Crystal & Symmetry & Theory & Volume [Å³/atom] \\
\hline
BaMg2O3 & Immm, No. 71 & r2SCAN & 13 \\